Simulation summary

Within ωB97M-V/C-PCM//B3LYP-D4, Si(OSiH3)F2–OSiH3 + H3O⁺(aq) (Si–O acid hydrolysis, SiO2 cluster model) (associative path, 1 extra explicit water, 1 M etchant) (remark: this method missed its lab check; the change with temperature is unreliable; with so few waters the barrier may be far off) is found to have a log₁₀(k_TST/s⁻¹) per bond (80 °C, [etchant] = 1 M) of -5.3 and a log₁₀(k_TST/s⁻¹) per bond (160 °C, [etchant] = 1 M) of -3.5.
Within r²SCAN-D4/SMD//B3LYP-D4, the aqueous cleavage of the Si-O bond of Si(OH)F2-OSiH3 (a cluster model of SiO2) by acid hydrolysis with H3O⁺ (no further explicit waters, etchant at 1 mol/L, associative path) (remark: this method missed its lab check; the change with temperature is unreliable; with so few waters the barrier may be far off) is found to have a log₁₀(k_TST/s⁻¹) per bond (80 °C, [etchant] = 1 M) of -2.5 and a log₁₀(k_TST/s⁻¹) per bond (160 °C, [etchant] = 1 M) of -0.8.
H3PO4-induced splitting of In(OH)2(H2O)-NHIn(OH)2(H2O) (InN model cluster) at its In–N bond under aqueous conditions (with 3 extra explicit water molecules and 1 M etchant, route where the new group first attaches to the metal) was studied in ωB97M-V/SMD//B3LYP-D4 (remark: this method missed its lab check; the change with temperature is unreliable; the metal has fewer neighbors than in many solids, so may react far more easily than its film; the metal may hold too few waters; ωB97M-V's barriers on metals are below measured ones; forms with a further bridge, which can be much lower, were left out), where its log₁₀(k_TST/s⁻¹) per bond (80 °C, [etchant] = 1 M) equals 1.4 and its log₁₀(k_TST/s⁻¹) per bond (160 °C, [etchant] = 1 M) equals 3.5.
Within ωB97M-V/SMD//B3LYP-D4, the aqueous cleavage of the Sn-O bond of Sn(CH3)(OH)2-OSn(OH)2CH3 (a cluster model of a tin-oxo resist) by two HF (3 further explicit waters, etchant at 1 mol/L, its parts already together, a path on which the metal first binds the new group) (remark: this method missed its lab check; the change with temperature is unreliable; the metal has fewer neighbors than in many solids, so may react far more easily than its film; the metal may hold too few waters; ωB97M-V's barriers on metals are below measured ones; forms with a further bridge, which can be much lower, were left out) is found to have a lg(k/s⁻¹) per bond from Eyring theory at 80 °C and c(preassociated etchant) = 1 mol/L of 7.4.
Within LC-ωPBE-D3(BJ)/SMD//B3LYP-D4, the aqueous cleavage of the Si-O bond of Si(OH)2-O in the ring Si(OH)2O(SiH2O)2 (a cluster model of strained SiO2) by H3PO4 with H3O⁺ (extra explicit H2O: 3, etchant: 1 mol/L, preassociated, mechanism: associative) (remark: this method missed its lab check; the change with temperature is unreliable) is found to have a lg(k/s⁻¹) per bond from Eyring theory at 80 °C and c(preassociated etchant) = 1 mol/L of 1.6 and a lg(k/s⁻¹) per bond from Eyring theory at 160 °C and c(preassociated etchant) = 1 mol/L of 1.6.
H3PO4-induced splitting of Hf(OH)3-OHf(OH)3 (HfO2 model cluster) at its Hf–O bond under aqueous conditions (+1 explicit H₂O, etchant 1 mol/L, metal coordinates the incoming group first) was studied in ωB97M-V/C-PCM//B3LYP-D4 (remark: this method missed its lab check; the change with temperature is unreliable; the metal has fewer neighbors than in many solids, so may react far more easily than its film; the metal may hold too few waters; ωB97M-V's barriers on metals are below measured ones; forms with a further bridge, which can be much lower, were left out), where its log₁₀(k_TST/s⁻¹) per bond (80 °C, [etchant] = 1 M) equals -0.3 and its log₁₀(k_TST/s⁻¹) per bond (160 °C, [etchant] = 1 M) equals 1.8.
HF-induced splitting of Cd(OH)(H2O)2-SeH (CdSe model cluster) at its Cd–Se bond under aqueous conditions (with 3 extra explicit water molecules and 1 M etchant, route where the new group first attaches to the metal) was studied in ωB97M-V/C-PCM//B3LYP-D4 (remark: this method missed its lab check; the change with temperature is unreliable; the metal has fewer neighbors than in many solids, so may react far more easily than its film; the metal may hold too few waters; ωB97M-V's barriers on metals are below measured ones), where its log₁₀(k_TST/s⁻¹) per bond (80 °C, [etchant] = 1 M) equals 3.3.
Within r²SCAN-D4/SMD//B3LYP-D4, the scission of the germanium–oxygen bond in GeF3-OSiH3 (a molecular model for the oxide of SiGe) by HCl in water (extra explicit H2O: 3, etchant: 1 mol/L, preassociated, mechanism: associative) (remark: this method missed its lab check; the change with temperature is unreliable) is found to have a lg(k/s⁻¹) per bond from Eyring theory at 80 °C and c(preassociated etchant) = 1 mol/L of 7.6.
Within PBE0-D3(BJ)/SMD//B3LYP-D4, the splitting of the silicon–hydrogen bond of SiH(SiH3)2–H (a cluster mimicking silicon) by HF dissolved in water (microsolvated by 4 extra waters, 1 mol/L etchant, associative route) (remark: this method missed its lab check; the change with temperature is unreliable) is found to have a log₁₀(k_TST/s⁻¹) per bond (80 °C, [etchant] = 1 M) of -0.8.
Si–N bond scission in aqueous SiF3-N(CH3)2, a molecular model of SiCN, by H2O with the aid of H3PO4 (microsolvated by 3 extra waters, 1 mol/L etchant, associative route) was studied in ωB97M-V/C-PCM//B3LYP-D4 (remark: this method missed its lab check; the change with temperature is unreliable; rough, as its top isn't a saddle; ωB97M-V's Si-N barriers are far below those from measured etch rates), where its log₁₀(k_TST/s⁻¹) per bond (80 °C, [etchant] = 1 M) equals 3.7 and its log₁₀(k_TST/s⁻¹) per bond (160 °C, [etchant] = 1 M) equals 5.4.
Within r²SCAN-D4/SMD//B3LYP-D4, Si–Ge oxidation by HO2⁻(aq) in SiGe modeled as the Si(GeH3)(OH)2-GeH3 cluster (4 additional explicit water molecules, 1 M etchant, stepwise oxidation) (remark: this method missed its lab check; the change with temperature is unreliable; ωB97M-V's barriers for Ge and SiGe are far above those from measured etch rates) is found to have a log₁₀(k_TST/s⁻¹) per bond (80 °C, [etchant] = 1 M) of 6.9.
Within PBE0-D3(BJ)/SMD//B3LYP-D4, Si–N bond hydrolysis of the Si₃N₄ cluster model Si(NHSiH3)2(OH)–NHSiH3 in water, assisted by CH₃COOH (microsolvated by 3 extra waters, 1 mol/L etchant, associative route) (remark: this method missed its lab check; the change with temperature is unreliable; ωB97M-V's Si-N barriers are far below those from measured etch rates) is found to have a log₁₀(k_TST/s⁻¹) per bond (80 °C, [etchant] = 1 M) of 1.9.
Si–O bond scission in aqueous Si(OH)2F-OSi(OH)3, a molecular model of SiO2, by H2O with the aid of HF (microsolvated by 3 extra waters, 1 mol/L etchant, associative route) was studied in r²SCAN-D4/SMD//B3LYP-D4 (remark: this method missed its lab check; the change with temperature is unreliable), where its log₁₀(k_TST/s⁻¹) per bond (80 °C, [etchant] = 1 M) equals 3.7.
Within LC-ωPBE-D3(BJ)/SMD//B3LYP-D4, the Si(CH3)(NH2)2-NHSiH3 + 2 HF reaction (aqueous, Si-N cleavage, SiCN cluster model) (extra explicit H2O: 3, etchant: 1 mol/L, preassociated, mechanism: associative) (remark: this method missed its lab check; the change with temperature is unreliable; probably overstates the barrier, as another protonated group would leave first; ωB97M-V's Si-N barriers are far below those from measured etch rates) is found to have a lg(k/s⁻¹) per bond from Eyring theory at 80 °C and c(preassociated etchant) = 1 mol/L of 5.7.
Within PBE0-D3(BJ)/SMD//B3LYP-D4, OH⁻ attack on Si(OH)3-F in water leading to Si–F cleavage (microsolvated by 6 extra waters, 1 mol/L etchant, associative route) (remark: this method missed its lab check; the change with temperature is unreliable) is found to have a log₁₀(k_TST/s⁻¹) per bond (80 °C, [etchant] = 1 M) of 3.8.
Within LC-ωPBE-D3(BJ)/SMD//B3LYP-D4, Si-Si bond cleavage in Si(SiH3)F2-SiH3 (a cluster model of silicon) by OH⁻ in aqueous solution (microsolvated by 6 extra waters, 1 mol/L etchant, associative route) (remark: this method missed its lab check; the change with temperature is unreliable; the vibrations don't confirm a saddle) is found to have a log₁₀(k_TST/s⁻¹) per bond (80 °C, [etchant] = 1 M) of 4.4.
Within r²SCAN-D4/SMD//B3LYP-D4, the aqueous cleavage of the Y-O bond of YF2(H2O)-OY(OH)2(H2O) (a cluster model of Y2O3) by HCl (3 further explicit waters, etchant at 1 mol/L, its parts already together, a path on which the metal first binds the new group) (remark: this method missed its lab check; the change with temperature is unreliable; the metal has fewer neighbors than in many solids, so may react far more easily than its film; the metal may hold too few waters; ωB97M-V's barriers on metals are below measured ones; forms with a further bridge, which can be much lower, were left out) is found to have a lg(k/s⁻¹) per bond from Eyring theory at 80 °C and c(preassociated etchant) = 1 mol/L of 7.4.
the aqueous cleavage of the Ge-O bond of Ge(GeH3)(OH)2-OGeH3 (a cluster model of germanium's native oxide) by HF with H3O⁺ (extra explicit H2O: 3, etchant: 1 mol/L, preassociated, mechanism: associative) was studied in LC-ωPBE-D3(BJ)/SMD//B3LYP-D4 (remark: this method missed its lab check; the change with temperature is unreliable), where its lg(k/s⁻¹) per bond from Eyring theory at 80 °C and c(preassociated etchant) = 1 mol/L equals 7.1.
HBr-induced splitting of GeH2(OH)-SeGeH3 (GeSe model cluster) at its Ge–Se bond under aqueous conditions (with 3 extra waters treated explicitly, 1 mol L⁻¹ preassembled etchant, direct pathway involving no adduct) was studied in LC-ωPBE-D3(BJ)/SMD//B3LYP-D4 (remark: this method missed its lab check; the change with temperature is unreliable; the vibrations don't confirm a saddle), where its lg(k/s⁻¹) per bond from Eyring theory at 80 °C and c(preassociated etchant) = 1 mol/L equals 1.5.
Within LC-ωPBE-D3(BJ)/SMD//B3LYP-D4, the aqueous cleavage of the Si-N bond of SiF3-N(SiH3)2 (a cluster model of silicon nitride) by F⁻ (6 further explicit waters, etchant at 1 mol/L, associative path) (remark: this method missed its lab check; the change with temperature is unreliable; ωB97M-V's Si-N barriers are far below those from measured etch rates) is found to have a log₁₀(k_TST/s⁻¹) per bond (80 °C, [etchant] = 1 M) of 7.0.
Within ωB97M-V/C-PCM//B3LYP-D4, the GeH3-H + ClO⁻ reaction (Ge–H oxidation in water) (3 additional explicit water molecules, 1 M etchant, single-step oxidation) (remark: this method missed its lab check; the change with temperature is unreliable; B3LYP-D4 and ωB97M-V disagree, so the saddle may be misplaced; only the oxidant's O transfer was searched, and its Cl transfer may be much faster; ωB97M-V's barriers for Ge and SiGe are far above those from measured etch rates) is found to have a log₁₀(k_TST/s⁻¹) per bond (80 °C, [etchant] = 1 M) of -7.9.
Within DLPNO-CCSD(T)/CBS//B3LYP-D4 plus ωB97M-V/SMD solvation, the aqueous oxidation of the Si-Si bond of SiF3-SiH2BH3⁻ (a cluster model of boron-doped silicon) by H2O2 (3 additional explicit water molecules, 1 M etchant, stepwise oxidation) (remark: this method missed its lab check; the change with temperature is unreliable) is found to have a log₁₀(k_TST/s⁻¹) per bond (80 °C, [etchant] = 1 M) of -2.5.
the oxidation of the Si-Si bond in the silicon cluster model SiH(SiH3)(OH)-SiH3 by aqueous H2O2/NH3 (nonconcerted oxidation, 3 additional explicit H₂O, 1 M preformed etchant complex) was studied in LC-ωPBE-D3(BJ)/SMD//B3LYP-D4 (remark: this method missed its lab check; the change with temperature is unreliable), where its lg(k/s⁻¹) per bond from Eyring theory at 80 °C and c(preassociated etchant) = 1 mol/L equals 1.1.
the aqueous cleavage of the Si-H bond of SiH2(OH)-H by F⁻ (3 further explicit waters, etchant at 1 mol/L, associative path) was studied in PBE0-D3(BJ)/SMD//B3LYP-D4 (remark: this method missed its lab check; the change with temperature is unreliable), where its log₁₀(k_TST/s⁻¹) per bond (80 °C, [etchant] = 1 M) equals -1.3.